Calculations on YZrNi2 in P21/m with DFT-r2SCAN yield a mean atomic volume of 18.2 Å3/atom.
Experiment gives Ca3SiO5 (phase not stated) a density of 3.139 g/cm³ (298 K). With DFT-r2SCAN, we obtain for Ca3SiO5 in P63mc a density of 3.10 g/cm^3, an E_compound − E_competing phases of 28 meV atom⁻¹ and a cohesive energy Ec of 6.07 eV/atom.
Calculations on the (100) surface of Nb3Ir in Pm-3n with DFT-r2SCAN (remark: on the Nb side of (100), with the saddle 0.76 eV below the gas) yield a dissociative adsorption barrier of gas-phase H2O (r2SCAN) of 0.00 eV.
Calculations on the (10-10) surface of Ca2HgN in P63/mmc with DFT-r2SCAN yield a surface energy σ of 0.56 J m-2.
With B3LYP, we obtain for GeSi15S32 in I-4 a net magnetic moment μ of 0.00 μB per atom.
Calculations on TiSn2O4 in P42/mbc (compare: mixture) with LDA against the same mixture relaxed again yield an energy above the competing phase assemblage in the local-density approximation of -5 meV atom⁻¹.
With r2SCAN+rVV10, we obtain for the (114) surface of AgCuZnSnTe4 in I-4 a surface energy σ of 0.51 J m-2.
Calculations on SrScF5 in C2/c with DFT-r2SCAN yield a rigidity modulus of 43 GPa and a modulus of elasticity in tension of 112 GPa.
Calculations on bromine at an interstitial site in Nb2V2C3 in C2/m with DFT-r2SCAN yield a binding energy of a single interstitial Br atom of -4.50 eV, a volume change on inserting one Br atom of 21.2 Å³ and a change in total cell magnetisation on addition of one bromine atom of 0.00 Bohr magnetons.
Calculations on ZnFeRhO4 in Imma with DFT-HSE06 yield a theoretical minimum direct band gap of 2.31 eV, a density of 6.33 g/cm^3 and an E_compound − E_competing phases of -3 meV atom⁻¹.
Calculations on Y2MgBe2Si2O10 in P21/c with DFT-HSE06 yield a theoretical minimum direct band gap of 6.83 eV.
With r2SCAN+rVV10, we obtain for Cs2HgPtBr6 in I4/mmm an area fraction of {001} facets in the Wulff shape of 2.4 %.